AlCl3 on clean Cu(111), associative (non-dissociative) adsorption at 1.14 nm⁻² by r2SCAN+rVV10 => Bader net charge on the adsorbed molecule or its fragments -0.01 e, ΔΦ 0.53 eV
WCl6 on H-terminated Si0.5Ge0.5(100)-(2×1), with one H per dimer atom, associative (non-dissociative) adsorption at 0.82 nm⁻² by r2SCAN+rVV10 (remark: the gap nearly closes, so it's sensitive to the cell and method; one random arrangement of the alloy) => Bader net charge on the adsorbed molecule or its fragments -0.29 e, vacuum energy level shift on adsorption 0.61 eV
SiMe3(OEt) adsorbed on Co(0001), with a full layer of H in fcc hollows, coverage 1.19 per nm², intact by r2SCAN+rVV10 => Bader net charge on the adsorbed molecule or its fragments -0.02 e, ΔΦ -0.41 eV, adsorbate magnetic moment, Hirshfeld spin analysis, magnitude 0.00 μB
CH2C(CH2)N adsorbed on the Si-terminated CoSi2(111) surface by rev-vdW-DF2 => net adsorbate charge (Bader partitioning of the electron density) -1.81 e, work-function difference between the surface with and without the adsorbate, one adsorbate per 1.12 nm² -0.57 eV, top harmonic vibrational frequency of the adsorbed species 3052 cm-1
Mo(C6H6)2 adsorbed on amorphous SiO2 (F: 4.1 nm⁻²), associative (non-dissociative) adsorption at 0.69 nm⁻² by r2SCAN+rVV10 (remark: one small patch, and a learned potential made the glass; the surface is metastable, as it has a lower form) => Bader net charge on the adsorbed molecule or its fragments 0.06 e, vacuum energy level shift on adsorption -0.14 eV
aniline adsorbed on bare Ge(100), with buckled dimers (p(2×2)), associative (non-dissociative) adsorption at 0.78 nm⁻² by r2SCAN+rVV10 => Bader net charge on the adsorbed molecule or its fragments 0.13 e, vacuum energy level shift on adsorption -0.77 eV
AlMe2Cl adsorbed on AlN(10-10), with one NH2 on each top Al and one H on each top N, associative (non-dissociative) adsorption at 1.08 nm⁻² by r2SCAN+rVV10 => Bader net charge on the adsorbed molecule or its fragments 0.00 e, vacuum energy level shift on adsorption 1.01 eV
HF adsorbed on Ru(0001), with a quarter layer of O in hcp hollows (2×2), coverage 0.99 per nm², intact by r2SCAN+rVV10 => Bader net charge on the adsorbed molecule or its fragments -0.01 e, ΔΦ -0.08 eV
CF2 adsorbed on the hydroxylated (110) surface of rutile SnO2 carrying 4.7 terminal and 4.7 bridging OH per nm², associative (non-dissociative) adsorption at 0.78 nm⁻² by r2SCAN+rVV10 (remark: at best metastable, as a reacted form is lower in r2SCAN+rVV10; a bond of the surface opens) => Bader net charge on the adsorbed molecule or its fragments 0.13 e, vacuum energy level shift on adsorption 0.05 eV
Rh(acac) adsorbed on Rh(111) precovered with 2.5 I per nm², 1.57 nm² cell, acac: acetylacetonate by rev-vdW-DF2 => net adsorbate charge (Bader partitioning of the electron density) -0.17 e, Δφ on adsorption -0.31 eV, top harmonic vibrational frequency of the adsorbed species 3033 cm-1
AlBrI3 adsorbed on Al-terminated Al3Ti(110) by rev-vdW-DF2 => net adsorbate charge (Bader partitioning of the electron density) -0.75 e, work-function difference between the surface with and without the adsorbate, one adsorbate per 1.4 nm² 0.63 eV, top harmonic vibrational frequency of the adsorbed species 421 cm-1
octafluorocyclobutane adsorbed on a free monolayer of h-BN, associative (non-dissociative) adsorption at 0.74 nm⁻² by r2SCAN+rVV10 => Bader net charge on the adsorbed molecule or its fragments -0.03 e, vacuum energy level shift on adsorption -0.04 eV
ZrCp(NMe2)3 adsorbed on β-Si3N4(0001) with 6.0 NH2 and 6.0 NH per nm², coverage 0.67 per nm², intact by r2SCAN+rVV10 => Bader net charge on the adsorbed molecule or its fragments 0.02 e, vacuum energy level shift on adsorption -0.03 eV
Mo(PF3)2 adsorbed on Mo(110) by rev-vdW-DF2 (remark: some starts fell apart, so it may be short-lived) => net adsorbate charge (Bader partitioning of the electron density) -0.67 e, work-function difference between the surface with and without the adsorbate, one adsorbate per 1.12 nm² 0.21 eV, top harmonic vibrational frequency of the adsorbed species 784 cm-1
Hf(NEt2)4 adsorbed on bare β-Mo2N(001), associative (non-dissociative) adsorption at 0.69 nm⁻² by r2SCAN+rVV10 (remark: the surface is metastable, as it has a lower form) => Bader net charge on the adsorbed molecule or its fragments -0.32 e, ΔΦ -1.19 eV
COOH adsorbed on the Al-terminated Al3Ta(110) surface by rev-vdW-DF2 => net adsorbate charge (Bader partitioning of the electron density) -0.95 e, work-function difference between the surface with and without the adsorbate, one adsorbate per 1.4 nm² -0.22 eV, top harmonic vibrational frequency of the adsorbed species 3454 cm-1